First-principles data

According to rev-vdW-DF2, an ordered monolayer of the thiol C4H10S (R-SH → RS* + ½ H2, R = butyl) on pristine (100) facet of Cu (3.94 molecules/nm², 1 per cell) (remark: this kind of calculation missed its lab check; without the metal adatoms that real thiolates bind; such changes were mostly too negative) has a change in work function after coating (Δφ) of -1.62 eV.
According to optB88-vdW on rev-vdW-DF2 geometries, an ordered monolayer of the thiol C12H10S (R-SH → RS* + ½ H2, R = biphenyl-4-yl) on pristine (110) facet of Mo (4.09 molecules/nm², 2 per cell) (remark: this kind of calculation missed its lab check; such changes were mostly too negative; noisy by about 0.05 eV) has a change in work function after coating (Δφ) of -1.52 eV.
According to r2SCAN+rVV10 on rev-vdW-DF2 geometries, an ordered monolayer of the phosphonic acid C11H25O4P (R-PO(OH)2 → RPO3H* + H*, R = 11-hydroxyundecyl, H* on a surface anion) on pristine α-Al2O3(0001) (2.56 molecules/nm², 1 per cell) (remark: this kind of calculation missed its lab check; such changes were mostly too negative; protons moved, so the layer isn't quite the equation's product; includes a rearrangement of the surface) has a work function change upon coating (vacuum level shift, no band bending) of -0.71 eV.
At the BEEF-vdW on rev-vdW-DF2 geometries level, an ordered monolayer of the silanetriol C11H24O3Si (O-H* + R-Si(OH)3 → O-Si(OH)2R* + H2O, R = undec-10-enyl) on α-quartz SiO2(0001) slab with a geminal hydroxyl coverage of 9.7 OH/nm² (4.87 molecules/nm², 1 per cell) (remark: this kind of calculation missed its lab check; such changes were mostly too negative; the silanes aren't cross-linked; includes a rearrangement of the surface) shows a work function change upon coating (vacuum level shift, no band bending) of -1.02 eV.
At the r2SCAN+rVV10 on rev-vdW-DF2 geometries level, an ordered monolayer of the amine C18H39N (R-NH2 → RNH2*, R = octadecyl) on bare monoclinic WO3(001) (3.69 molecules per nm², 2 per cell) (remark: this kind of calculation missed its lab check; such changes were mostly too negative) shows a work function change upon coating (vacuum level shift, no band bending) of -1.99 eV.
According to r2SCAN+rVV10 on rev-vdW-DF2 geometries, an ordered monolayer of the thiol C12H23F3S (R-SH → RS* + ½ H2, R = 12,12,12-trifluorododecyl) on bare W(110) (3.54 molecules per nm², 1 per cell) (remark: this kind of calculation missed its lab check; such changes were mostly too negative) has a change in work function after coating (Δφ) of -1.66 eV.
According to optB88-vdW on rev-vdW-DF2 geometries, an ordered monolayer of the alkyne C8H6 (Si-H* + R-C≡CH → Si-CH=CHR*, R = phenyl) on Si(100)-(2×1), with one H on each dimer atom (3.38 molecules per nm², 2 per cell) (remark: this kind of calculation missed its lab check; such changes were mostly too negative) has a work function change upon coating (vacuum level shift, no band bending) of -0.88 eV.
According to r2SCAN+rVV10 on rev-vdW-DF2 geometries, an ordered monolayer of the phosphonic acid C11H26NO3P (R-PO(OH)2 → RPO3H* + H*, R = 11-aminoundecyl, H* on a surface anion) on bare (-111) surface of the monoclinic polymorph of HfO2 (4.58 molecules/nm², 2 per cell) (remark: this kind of calculation missed its lab check; such changes were mostly too negative; a proton has passed between the heads, so the equation gives their average form) has a work function change upon coating (vacuum level shift, no band bending) of -1.82 eV.
At the rev-vdW-DF2 level, an ordered monolayer of the thiol C10H5F17S (R-SH → RS* + ½ H2, R = 1H,1H,2H,2H-perfluorodecyl) on bare Ta(110) (3.26 molecules per nm², 1 per cell) (remark: this kind of calculation missed its lab check; such changes were mostly too negative) shows a change in work function after coating (Δφ) of -0.13 eV.
According to rev-vdW-DF2, an ordered monolayer of the thiol C8H18S (R-SH → RS* + ½ H2, R = octyl) on pristine (111) facet of Rh (5.36 molecules/nm², 1 per cell) (remark: this kind of calculation missed its lab check; such changes were mostly too negative) has a change in work function after coating (Δφ) of -2.00 eV.
At the rev-vdW-DF2 level, an ordered monolayer of the amine C6H7N (R-NH2 → RNH2*, R = phenyl) on bare TiN(100) (4.48 molecules per nm², 2 per cell) (remark: this kind of calculation missed its lab check; such changes were mostly too negative) shows a change in work function after coating (Δφ) of -0.98 eV.
At the r2SCAN+rVV10 on rev-vdW-DF2 geometries level, an ordered monolayer of the phosphonic acid C12H27O3P (R-PO(OH)2 → RPO3H* + ½ H2, R = dodecyl) on pristine (111) facet of Au (3.92 molecules/nm², 2 per cell) (remark: this kind of calculation missed its lab check; such changes were mostly too negative; without the herringbone reconstruction) shows a change in work function after coating (Δφ) of -0.97 eV.
At the r2SCAN+rVV10 on rev-vdW-DF2 geometries level, an ordered monolayer of the carboxylic acid C19H38O2 (R-COOH → RCOO* + ½ H2, R = octadecyl) on bare Ag(111) (5.56 molecules per nm², 2 per cell) (remark: this kind of calculation missed its lab check; such changes were mostly too negative) shows a change in work function after coating (Δφ) of -0.21 eV.
According to BEEF-vdW on rev-vdW-DF2 geometries, an ordered monolayer of the sulfonic acid C8H18O3S (R-SO3H → RSO3* + H*, R = octyl, H* on a surface anion) on bare (101) surface of anatase TiO2 (2.58 molecules/nm², 1 per cell) (remark: this kind of calculation missed its lab check; such changes were mostly too negative) has a work function change upon coating (vacuum level shift, no band bending) of -0.13 eV.
According to optB88-vdW on rev-vdW-DF2 geometries, an ordered monolayer of the carboxylic acid C7H6O2 (R-COOH → RCOO* + ½ H2, R = phenyl) on pristine (0001) facet of Co (3.17 molecules/nm², 1 per cell) (remark: this kind of calculation missed its lab check; such changes were mostly too negative; noisy by about 0.05 eV) has a change in work function after coating (Δφ) of -1.47 eV.
According to r2SCAN+rVV10 on rev-vdW-DF2 geometries, an ordered monolayer of the thiol C4H10S (R-SH → RS* + H*, R = butyl, H* on a surface anion) on clean Cu2O(111) (3.23 molecules/nm², 1 per cell) (remark: this kind of calculation missed its lab check; such changes were mostly too negative; a non-stoichiometric surface may be more stable; includes a rearrangement of the surface) has a work function change upon coating (vacuum level shift, no band bending) of -1.33 eV.
At the r2SCAN+rVV10 on rev-vdW-DF2 geometries level, an ordered monolayer of the alcohol C18H38O (R-OH → RO* + ½ H2, R = octadecyl) on pristine (0001) facet of Ru (3.97 molecules/nm², 1 per cell) (remark: this kind of calculation missed its lab check; such changes were mostly too negative) shows a change in work function after coating (Δφ) of -1.91 eV.
According to r2SCAN+rVV10 on rev-vdW-DF2 geometries, an ordered monolayer of the silanetriol C12H28O3Si (O-H* + R-Si(OH)3 → O-Si(OH)2R* + H2O, R = dodecyl) on 4H-SiC(0001), with one OH on each top Si atom (4.07 molecules/nm², 1 per cell) (remark: this kind of calculation missed its lab check; on the hexagonally stacked one of this polytype's two terraces; such changes were mostly too negative; the silanes aren't cross-linked) has a work function change upon coating (vacuum level shift, no band bending) of 0.40 eV.